r2SCAN meta-GGA gives melt-quenched amorphous W0.5B0.4Ir0.1 (remark: a learned potential made the glass; this method failed its lab check) a thermal conductivity κ at 600 K of 8.96 W/(m·K).
r2SCAN+rVV10 gives melt-quenched amorphous Hf0.84Lu0.16OxNy (N/(N+O) = 0.5) (remark: a learned potential made the glass) a site-averaged Hf Born charge of 4.86 e, a site-averaged Lu Born charge of 3.79 e, a site-averaged N Born charge of -3.35 e and a site-averaged O Born charge of -2.74 e.
r2SCAN meta-GGA predicts that melt-quenched amorphous Hf0.92Si0.08OxNy (N/(N+O) = 0.48) (remark: a learned potential made the glass) has a low-frequency dielectric constant of 24.486.
HSE06 hybrid DFT predicts that a Cl substitutional on N in melt-quenched amorphous Si–N (42.9 at.% Si and 57.1 at.% N) (avg. over sites) (remark: this method missed its lab check in oxides; a learned potential made the glass; only 3 of 6 sites gave a value) has a vertical trap level above the valence band edge for q = +1 → +2 of 0.36 eV and an E_CBM − ε_vert(+1→+2) of 3.98 eV.